DFT results

HSE06+BSE gives CH₃Br [P2₁/c, No. 14] a lowest direct exciton binding energy of 2.044 eV and a BSE refractive index at 589 nm of 1.785.
G0W0+BSE gives C8H10N2O6 [P1] a lowest direct exciton binding energy of 2.718 eV and a BSE refractive index at 589 nm of 1.595.
HSE06+BSE predicts that M'-YTaO₄ (+1.2% [010]/[001] shear strain) has a lowest direct exciton binding energy of 1.107 eV, an E_opt (first bright exciton) of 5.497 eV and a BSE refractive index at 589 nm of 2.183.
Experimentally, SiO2 (cristobalite) has a refractive index of 1.487 (at 589 nm). Experimentally, SiO2 (α-quartz, P3121) has an exciton binding energy of 0.6 eV (single crystal, approximate, absorption edge minus first exciton peak). HSE06+BSE gives SiO2 [P6322] a lowest direct exciton binding energy of 1.382 eV, a reflectance at 589 nm of 4.326 % and an index of refraction at 589 nm of 1.525.
HSE06+BSE gives NaAgTlPO₄ [I4̄, No. 82] a lowest direct exciton binding energy of 1.019 eV and a BSE refractive index at 589 nm of 2.062.
HSE06+BSE predicts that HfP2O6F2 [P-3m1] has a lowest direct exciton binding energy of 1.301 eV and a BSE refractive index at 589 nm of 1.709.
As measured, CaMoO4 (I41/a) at ambient pressure has a refractive index of 1.97. HSE06+BSE predicts that scheelite-type CaMoO₄ (at 2 GPa) has a lowest direct exciton binding energy of 1.372 eV, an E_opt (first bright exciton) of 3.975 eV and a BSE refractive index at 589 nm of 2.092.
HSE06+BSE gives YSeCl [Pmmn, No. 59] a lowest direct exciton binding energy of 0.493 eV and a BSE refractive index at 589 nm of 2.444.